DFT results

Crystal, Symmetry, Case, Theory, Remark, Result
thallium cadmium telluride (Tl2CdTe2), Ibam, -, DFT-HSE06, -, calculated band gap 1.43 eV
strontium lutetium copper sulfide (SrLuCuS3), Cmcm, -, "HSE06 with spin-orbit coupling where it matters, at 300 K", -, density-of-states mass of the holes in HSE06 1.12 mₑ
zirconium tin oxide (ZrSn2O6), Pbcn, -, DFT-HSE06, -, calculated band gap 4.33 eV
holmium copper silicide (HoCu2Si2), I4/mmm, -, DFT-r2SCAN, -, energy of the cheapest swap of two unlike atoms 1.56 eV
ScB3O6, C2, -, DFT-HSE06, -, calculated least direct gap 6.51 eV
Ba-Mg-Al compound Ba2Mg15Al2, R-3m, (11-20)-oriented surface, r²SCAN+rVV10, -, surface energy 0.81 J/m²
bismuth zirconium oxide (Bi2ZrO5), Pnma, -, DFT-r2SCAN, -, density 9.16 g/cm³; energy above competing phases 53 meV/atom; cohesive energy 5.21 eV/atom
yttrium telluride (Y5Te7), C2/m, (001)-oriented surface, DFT-r2SCAN, "on the first side of (001), next to Y", barrier to splitting adsorbed CH4 in r2SCAN 1.85 eV; barrier to splitting gaseous CH4 in r2SCAN 1.593 eV; transition-state energy for splitting CH4 in r2SCAN 1.59 eV